According to DFT (r2SCAN), the neutral Ti vacancy in 3R-LiTiS2 (space group R-3m) (52-atom supercell) has a mean outward shift of the defect site's first shell of neighbours of 0.057 Å and a largest shift of a host atom of 0.115 Å.
At the DFT (r2SCAN) level, the neutral Na vacancy (site 1 of 2) in rhombohedral Na2PbMnBr6 (space group R3) (30-atom supercell) shows a net spin moment of the cell of 14 μB and a largest spin moment on one atom of 4.573 μB.
According to PET-OMAD-S (machine-learned potential), S-site I (site 3 of 8) in trigonal Cd5Hg3S8 (space group P3m1) (1 of 24 replaced) has a substitution energy of 0.13 eV.
At the DFT (r2SCAN) level, the neutral Ti vacancy (site 3 of 3) in monoclinic Mg2HfTi3O10 (space group Cm) (48-atom supercell) shows a net spin moment of the cell of 0.000 μB and a largest spin moment on one atom of 0.738 μB.
According to HISS, a (010) slab of monoclinic Fe3Si4 (space group C2/m) (7.2 Å thick) has a net magnetic moment of 1.09 μB/atom.
According to N12-SX, LaTaO4 (space group I41/a) has a theoretical smallest direct gap of 6.595 eV.
According to DFT (PBEsol), neutral interstitial C in cubic HfFe5 (space group F-43m) (24-atom supercell) has a density of states within about 0.4 eV of the Fermi level of 0.995 states/eV per atom, a spin polarisation near the Fermi level of -24.88 %, a net spin moment of the cell of 36.66 μB and a largest spin moment on one atom of 2.799 μB.
According to DFT (PBEsol), monoclinic Ba3SrCu2Si4O14 (space group Cm) has a formation energy of -2.62 eV/atom.
At the r2SCAN+SOC level, a (001) slab of tetragonal ScNbGe (space group I4/mmm) (14.8 Å thick) shows a density of states within about 0.2 eV of the Fermi level of 0.791 states/eV per atom.
According to DFT (LDA), rhombohedral Ca2Rh3P (space group R-3m) has a density of states within about 0.4 eV of the Fermi level of 0.521 states/eV per atom.
According to hybrid DFT (HSE06), a (100) thin film of YIr2P2 (thickness ≈ 8 Å, indices referred to the ordered cell) has a density of states within about 0.2 eV of the Fermi level of 0.246 states/eV per atom.
At the DFT (r2SCAN) level, Ir-site Co (site 2 of 2) in orthorhombic V3MnIr4 (space group Cmmm) (1 of 16 replaced) (remark: doubtful) shows a substitution energy of 1.00 eV.